Simulation summary

orthorhombic Ti2AgAl3 in Cmmm by DFT-PBEsol -> density of electronic states g(E) within roughly 0.2 eV on either side of the Fermi level 0.494 states/eV per atom, GH 68.27 GPa, VRH-averaged elastic modulus E 172.0 GPa, ν (Hill average) 0.260, vL (polycrystal) 6.496 km s⁻¹, transverse elastic wave velocity in the polycrystal 3.700 km s⁻¹
orthorhombic SnO2 (tin(IV) oxide) in Pnma by WC -> calculated Eg^dir 1.584 eV [observed: SnO2 (P42/mnm): band gap = 3.6 eV (bulk)]